{"formula": "near-interface V_O, SiO2 on Si-strained Si0.75Ge0.25(001)", "case": "d = 0.7 Å from interface 2 into a-SiO2, local coordination 2 × Si", "xc": "HSE06 hybrid DFT", "remark": "one site in one model; one charge is only metastable; this method missed its lab check", "transition level above valence band of Si0.75Ge0.25 (+2/+1) [eV]": -0.24, "transition level below conduction band of Si0.75Ge0.25 (+2/+1) [eV]": 1.16, "transition level above valence band of amorphous SiO2 (+2/+1) [eV]": 4.10, "transition level below conduction band of amorphous SiO2 (+2/+1) [eV]": 3.37, "transition level above valence band of Si0.75Ge0.25 (+2/0) [eV]": -0.99, "transition level below conduction band of Si0.75Ge0.25 (+2/0) [eV]": 1.91}